formula & system & method & remark & increase in IIR per cell, reported as one line of the same peak amplitude [km/mol] \\
\hline
hydroxyl-covered (0001) face of alpha-Al₂O₃ with 15.3 bridged OH groups/nm² & gain peak (mostly the antisymmetric C-H stretch of CH3 bonded to C) in the infrared difference spectrum (after less before, reacting groups only, field normal to the surface, 20 cm-1 line width) of the step O-SiMe3* + ZnEt2 → O-ZnEt* + SiMe3Et (earlier: SiMe3(NMe2) binds at O-H and loses NMe2 as HNMe2), 1.4 nm² supercell & r2SCAN+rVV10 & not checked against measurements; the product may have lower forms & 66 \\
Si(100)-(2×1):H with one H bonded to each Si of every dimer & gain peak (mostly the scissor of CH2 bonded to two C) in the infrared difference spectrum (after less before, reacting groups only, field normal to the surface, 20 cm-1 line width) of the step Si-H* + Ru(EtCp)(dmpd) → Si-Ru(EtCp)* + Hdmpd (dmpd = 2,4-dimethylpentadienyl), 1.2 nm² supercell & r2SCAN+rVV10 & not checked against measurements; the product may have lower forms & 2.0 \\
bare molybdenum (110) substrate & gain peak (mostly the symmetric C-H stretch of CH3 bonded to Pt) in the infrared difference spectrum (after less before, reacting groups only, field normal to the surface, 20 cm-1 line width) of the step Pt(MeCp)Me3 → Pt(MeCp)Me2* + Me*, 1.1 nm² supercell & r2SCAN+rVV10 & not checked against measurements; other bonds also changed, which the equation doesn't show; the product may have lower forms & 28 \\
hydroxylated α-cristobalite SiO₂(101) (single silanols, 4.9 OH/nm²) & gain peak (mostly the symmetric C-H stretch of CH2 bonded to C and Zn) in the infrared difference spectrum (after less before, reacting groups only, field normal to the surface, 20 cm-1 line width) of the step Hf-O-H* + ZnEt2 → Hf-O-ZnEt* + C2H6 (earlier: HfCl4 binds at O-H and loses Cl as HCl, then H2O replaces the grafted group's Cl with OH, releasing HCl (three times)), 1.6 nm² supercell & r2SCAN+rVV10 & not checked against measurements; the product may have lower forms & 8.4 \\
bare iridium (111) substrate & gain peak (mostly the C-O stretch of CO bonded to Co and Ir) in the infrared difference spectrum (after less before, reacting groups only, field normal to the surface, 20 cm-1 line width) of the step CoCp(CO)2 → Co(C5H5)(CO)* + CO*, 1.0 nm² supercell & r2SCAN+rVV10 & not checked against measurements; the product may have lower forms & 70 \\
O/Ru(0001) at θ = 1/4 ML, hcp hollow sites, (2×2) & gain peak (mostly the rock of CH3 bonded to N) in the infrared difference spectrum (after less before, reacting groups only, field normal to the surface, 20 cm-1 line width) of the step SiMe3(NMe2) → SiMe3* + NMe2*, 1.0 nm² supercell & r2SCAN+rVV10 & not checked against measurements; the product may have lower forms & 1.1 \\
saturated GaAs(110) with one Ga–OH bond per topmost Ga and one As–H bond per topmost As & gain peak (mostly the O-H stretch of weakly hydrogen-bonded OH bonded to Ga) in the infrared difference spectrum (after less before, reacting groups only, field normal to the surface, 20 cm-1 line width) of the step O-H* + SiMe3(NMe2) → O-SiMe3* + HNMe2, 1.4 nm² supercell & r2SCAN+rVV10 & not checked against measurements; the product may have lower forms & 9.6 \\
hydroxylated MgO(111), with 13.1 bridging OH per nm² & gain peak (mostly the C-H stretch of CH3 bonded to N; the 2nd highest in wavenumber of 3 such) in the infrared difference spectrum (after less before, reacting groups only, field normal to the surface, 20 cm-1 line width) of the step O-H* + Hf(NMe2)4 → O-Hf(NMe2)3* + HNMe2, 0.9 nm² cell & r2SCAN+rVV10 & not checked against measurements; the product may have lower forms & 170 \\
amorphous HfO2 with 6.7 OH per nm² & gain peak (mostly the antisymmetric C-H stretch of CH3 bonded to Si) in the infrared difference spectrum (after less before, reacting groups only, field normal to the surface, 20 cm-1 line width) of the step O-H* + SiMe3(NMe2) → O-SiMe3* + HNMe2, 1.2 nm² cell & r2SCAN+rVV10 & not checked against measurements; one small patch, and a learned potential made the glass; the product may have lower forms & 19 \\
bare GaN(101̄0) surface & gain peak (mostly the antisymmetric C-H stretch of CH3 bonded to Si) in the infrared difference spectrum (after less before, reacting groups only, field normal to the surface, 20 cm-1 line width) of the step SiMe3(NMe2) → SiMe3* + NMe2*, 1.0 nm² supercell & r2SCAN+rVV10 & not checked against measurements; the product may have lower forms & 1.7 \\
β-Si3N4(0001) with 6.0 NH2 and 6.0 NH per nm² & gain peak (mostly the scissor of NH2 bonded to Si) in the infrared difference spectrum (after less before, reacting groups only, field normal to the surface, 20 cm-1 line width) of the step N-H* + HfI4 → N-HfI3* + HI, 1.5 nm² cell & r2SCAN+rVV10 & not checked against measurements; the product may have lower forms & 28 \\
saturated AlN(101̄0) with one Al–OH bond per topmost Al and one N–H bond per topmost N & gain peak (mostly the N-H stretch of hydrogen-bonded NH bonded to three Al) in the infrared difference spectrum (after less before, reacting groups only, field normal to the surface, 20 cm-1 line width) of the step O-H* + HfCl4 → O-HfCl3* + HCl, 0.9 nm² supercell & r2SCAN+rVV10 & not checked against measurements; the product may have lower forms & 28 \\